Computed values

Formula & Case & Method & Remark & Thermodynamically stable charge state for all Fermi levels in the In$_{0.5}$Ga$_{0.5}$As gap [e] \\
\hline
As dangling bond (backed by one Al, one Ga and one In) with S in place of the As near the interface of Al2O3 on As-terminated In0.5Ga0.5As(001) & 0.8 Å into the In0.5Ga0.5As from interface 2, the lower As-terminated (001) face of In0.5Ga0.5As against Al2O3 & r2SCAN & one site in one model; shallow levels aren't counted & 0.00 \\